an adatom of Pt on free-standing monolayer 2H-MoS2
functional: r2SCAN+rVV10
remark: not checked against measurements
neutral-state formation energy with face-centred cubic platinum as the reference phase: 2.99 eV

Ta on W's site in free-standing monolayer WSe2 (2H) under 2% biaxial tension
functional: HSE06
remark: a lower bound, as the guest's own compounds aren't counted; not checked against measurements
energy of formation when neutral, tungsten-rich, taking tantalum from its bcc crystal: -0.87 eV
energy of formation when neutral, selenium-rich, taking tantalum from its bcc crystal: -2.77 eV